DFT results

PBEsol ΔSCF on r2SCAN+rVV10 geometries gives a surface Rh atom (bonded to 9 Rh, and to Cl of the adsorbate; level with the adsorbate-free surface's top heavy atom; one of 6 alike) beside the adsorbed product of the step MoO2Cl* → MoO2* + Cl* (earlier: MoO2Cl2 dissociates at its bond to Cl) on pristine Rh(111) (adsorption density 1.01 nm⁻²) (remark: its lab check passed, but had no case like this; the product may have lower forms) a Rh 3d5/2 BE (vs. E_F, one-point calibration to experiment) of 306.91 eV and a ΔBE(Rh 3d5/2) vs. the substrate peak of -0.31 eV.